First-principles data

- LaCeO2Te (I4mm, tetragonal): r2SCAN meta-GGA ab-plane hole mass 42 m_0, effective hole mass along the crystallographic c axis 22 m_0
- Zr2WMn3 (R-3m, rhombohedral): r2SCAN meta-GGA resistivity × MFP, worst axis 19.3 ×10⁻¹⁶ Ω m², spin polarization of the current 53 %
- BaRhZn4 (Pmma, orthorhombic): r2SCAN meta-GGA real part of the dielectric function at 633 nm -7.8, imaginary relative permittivity (2nk) at 633 nm 13
- V4Cr2Si3C3 (C2/c, monoclinic): r2SCAN meta-GGA g(EF) 0.54 per eV per atom
- Ag2RuF6 (P42/mnm, tetragonal): r2SCAN meta-GGA ab-plane hole mass 10 m_0, effective hole mass along the crystallographic c axis 2.4 m_0
- NaGa2VO6 (C2/c, monoclinic): r2SCAN meta-GGA average volume per atom 13 Å3/atom
- NaPdInF6 (P-31c): r2SCAN meta-GGA F 2p orbital occupancy per atom 5.6, occupied F 2p band center relative to the valence band maximum -3.35 eV
- Ca2Mg6Ge3 (P-62m, hexagonal): r2SCAN meta-GGA formation energy -0.3 eV atom⁻¹
- Y2MgRu5B2 (P4/mbm): r2SCAN meta-GGA unscreened free-carrier plasma energy ħω_p 4.01 eV, smallest eigenvalue of the unscreened plasma frequency tensor 2.54 eV, lowest-energy plasmon 13.26 eV, −Re(ε)/Im(ε) at a wavelength of 633 nm 0.52, solar absorptance of an opaque sample 38 %, luminous transmittance of a 10 nm thick film 38 %
- MoIr3Al2 (P4/mmm): r2SCAN meta-GGA Al NQCC (absolute value) 0.590 MHz, highest pure quadrupole resonance frequency of aluminum 0.177 MHz
- Bi5S8 (F-43m): HSE06 hybrid DFT computed band gap 0.0 eV
- Ti2Mn2Ir2GaAl (C222, orthorhombic): r2SCAN meta-GGA T_ord (mean field) 638 K, Curie–Weiss temperature -821 K, magnon band width 108 meV